Formula, Symmetry, Functional, Remark, Formation enthalpy [eV/atom]
ordered CaHf1.5Zr0.5Ir2, C222, GGA-PBEsol, -, -0.68
Pb3S2Se2Zn, R3m, LDA, -, -0.61
Br6RuZr, P31m, LDA, -, -1.29
AgCa2Sn, Fm-3m, TPSS, -, -0.53
ordered Hf0.5Ti0.5Se2, C2/m, rVV10, -, -1.16
Ga7P6Sb, R3m, r²SCAN+D4, -, -0.44
CuGeMgPd, F-43m, r²SCAN, -, -0.31
AgPdZr, P4/nmm, r²SCAN, -, -0.40
BiIn2P, I-42d, HSE06, -, -0.16
ordered HgGe0.5Si0.5As2, I-42m, BEEF-vdW, -, 0.17
Al3Cu2Ti, P4/mmm, rSCAN, -, -0.30
Ge2PbS2Se, Cmc21, OFR2, doubtful: it includes the strain energy of another functional's geometry, -0.32
CaLaPdZn, F-43m, GGA-PBEsol, -, -0.46
BaLaZn4, P6/mmm, HSE06, -, -0.30
AuIr2Mg6, P-3m1, SCAN+rVV10, -, -0.43
Mo2GaC, R3m, SCAN+rVV10, -, -0.12
Ag2Pb2Se3, C2/m, TM, doubtful: it relaxed to a cell whose proportions differ from the given one's by over 8%, -0.28
In4PbS3, I4/mmm, HSE06, -, -0.29
MgSb2Sr2, P-3m1, HSE06, -, -0.78
AlAsB3Sb3, Pmm2, PET-OMAD-S (machine-learned potential), -, 0.26
ordered CaSn0.5Si0.5As2, I-4, HSE06, -, -0.61
In3AlP2Sb2, Pmm2, PET-OMat-S+D3(BJ) (machine-learned potential), -, -0.11
La2NNiPt, P4/mmm, MS-B86bl, -, -0.85
Ba3O2Se, P-3m1, r²SCAN, -, -2.56
GeSrTe2, R-3m, GGA-PBEsol, -, -0.82
Sc4Te7Se, Cm, HSE06, -, -1.17
ordered Zr0.5Ti0.5Se2.5S0.5, Pm, r²SCAN+D3(BJ), -, -1.13
Ag4Sc, I4/m, optPBE-vdW, -, -0.21
AsHfN, P4/nmm, TM, -, -1.16
BaF6Ta2, P-31m, r²SCAN, -, -2.91
YRuGe3, I4mm, HSE06, -, -0.61
AlGa2Ni3, P-3m1, HSE06, -, -0.54